* Nb(110) with a terrace F coverage of 3.3 nm⁻², etch step *NbF3 + *F → NbF4(g) (the Nb is an adatom, and takes F from the terrace), 1.23 nm² slab cell: r2SCAN+rVV10 r(Nb-F) at the TS, bond formed 2.41 Å, r‡(Nb-F), shorter of two cleaved bonds 2.31 Å, Nb–F distance at the saddle point, longer of two bonds broken by the reaction 2.69 Å, lower bound on the imaginary-mode wavenumber of the transition state 69 1/cm